Formula  System  Theory  Rhenium–chlorine bond length [Å]  Shortest bond length from Re to oxo [Å]  Longest bond length from Re to oxo [Å]  Distance from Re to the nearest coordinated water oxygen [Å]  Longest Re–O(H2O) bond [Å]
water-solvated [ReO$_{3}$Cl(H$_{2}$O)$_{2}$] complex  distorted octahedral, singlet  B3LYP-D4/C-PCM with no outer waters  2.447  1.710  1.722  2.287  2.293